formula  space group  case  functional  remark  Fermi contact term for ⁶⁹Ga [MHz]  dipolar hyperfine coupling T(⁶⁹Ga) (A∥ = A_iso + 2T) [MHz]
wurtzite GaN  P63mc  iron–aluminum complex (Fe_{Ga}–Al_{Ga}), charge 0, spin 5/2, about C1 symmetry, nucleus: Ga with 4 N at 1.94 to 1.96 Å, 3.17 Å from the atom with the most spin  DD-PBE0 on HSE06 geometries  the isotropic part lacks core polarization  6.79  0.99
beta-Ga2O3  C2/m  Zn on Ga's site next to Zn on Ga's site, charge -1, spin 1/2, on the Ga site with 4 O at a mean 1.84 Å and the Ga site with 4 O at a mean 1.84 Å, about Cs symmetry, nucleus: Ga with 6 O at 1.93 to 2.08 Å, 1.97 Å from the atom with the most spin  PBEsol on HSE06 geometries  the isotropic part lacks core polarization  -60.1  0.47
zinc-blende GaAs  F-43m  Zr on Ga's site, charge 0, spin 1/2, about D2 symmetry, nucleus: Ga with 4 As at 2.45 Å, 8.03 Å from the atom with the most spin, mean of 4 alike  PBEsol on HSE06 geometries  the isotropic part lacks core polarization  6.95  0.21
zinc-blende GaP  F-43m  hydrogen–magnesium complex (H_{i}–Mg_{Ga}), charge -1, spin 1/2, about Cs symmetry, nucleus: Ga with 4 P at 2.34 to 2.37 Å and 1 H at 2.61 Å, 3.88 Å from the atom with the most spin, mean of 2 alike  r2SCAN on HSE06 geometries  this charge is never the stable one; the isotropic part lacks core polarization; in a test radical the isotropic part was over 25% off the all-electron value  145  1.75